Calculated properties

According to r2SCAN meta-GGA, C on Si's site next to interstitial H in beta-Si3N4 (space group P63/m) (charge -3, C1 symmetry, atom: the defect's H, with 1 C as neighbours) (remark: further local modes may be missing) has a single-atom (Einstein) wavenumber (stiffest axis, with all other atoms held) of 3131 cm-1, a single-atom (Einstein) wavenumber (middle axis, with all other atoms held) of 1377 cm-1 and a single-atom (Einstein) wavenumber (softest axis, with all other atoms held) of 1191 cm-1.
At the HSE06-D3(BJ)//r²SCAN+rVV10 level, the etch step (*O)2SiF2 + HF(g) → (*O)SiF3 + *OH (HF breaking the Si-O back bond, with a neighbouring group of the surface as the proton's relay) on a-SiO₂ with 4.1 OH/nm² (initial first coordination shell of one Si: F at 1.58, 1.58 Å and O at 1.59, 1.61 Å, in-plane cell area 1.45 nm²) (remark: not checked against measurements; one patch of a glass that a learned potential made; one site of one small amorphous model; the surface is metastable, as it has a lower form) shows an adsorption energy before reaction (negative if bound) of -0.58 eV.
According to r2SCAN meta-GGA, interstitial H next to interstitial H in alpha-Al2O3 (space group R-3c) (charge +2, atom: O with 1 H at 0.99 Å and 3 Al at 1.90 to 2.03 Å, 1.0 Å from the defect) has a Bader charge of O (ground state) of -1.56 e and a change in the Bader charge of O (from the perfect crystal) of 0.11 e.
At the B2GP-PLYP-D3(BJ)//ωB97X-D3(BJ) level, ion-pair production in the gas phase (e + W(CO)₃(PH₃) → CO⁺ + W(CO)₂(PH₃)⁻ + e) (remark: not checked against measurements) shows a thermochemical threshold energy at 0 K of 14.97 eV.